Simulation summary

At the HSE06 ΔSCF on r2SCAN geometries level, an O atom (neighbours Zn at 1.92 Å (which has 4 O), In at 2.01 Å (5 O), In at 2.19 Å (2 O); 3.15 Å from the defect) at an O vacancy holding one H (charge -1; as H on metal; the missing O was bonded to 2 In and 1 Ga; nearest metals Ga at 1.9 Å, In at 2.0 Å, In at 3.1 Å, Zn at 3.1 Å and In at 3.8 Å) in a-InGaZnO4 at a low density of 4.75 g/cm³ (remark: not checked against measurements; a learned potential made the glass; it may ionize in a larger cell; metals trap two of the electrons, and in HSE06 such forms are almost never as stable as charge +1; without the cell's charged background, about 0.2 eV higher per unit of positive charge) shows a core-electron binding energy shift ΔCEBE of O 1s from the O mean in the defect-free film of -1.20 eV.